NiGe [P4/nmm], (001) surface, 4.8 Å film | HSE06 (remark: doubtful: the k-mesh, or the interpolation on it, may be too coarse) | work function: 4.63 eV
IrNi2 [I4/mmm], (001) surface, 5.1 Å film | PBEsol | work function: 4.99 eV